At the level of a mean-field microkinetic model on r2SCAN+rVV10//rev-vdW-DF2 (worse than guessing on published processes), thermal ALD of Ir on Ir(111) using Ir(CH2CHCH2)3 and (CH3)2NNH2 (doses: 10 Pa for 2 s then 100 Pa for 10 s, with 5 s purges) (remark: this model missed its lab check; the precursor already loosens a ligand as it lands; the model has no sink for the precursor's carbon, so any that stays limits growth; no growth of Ir, with solid C favoured; that may be false, as this functional puts deposition too far uphill) shows a net Ir atom uptake per ALD cycle at 200 °C of 0.010 atoms/nm².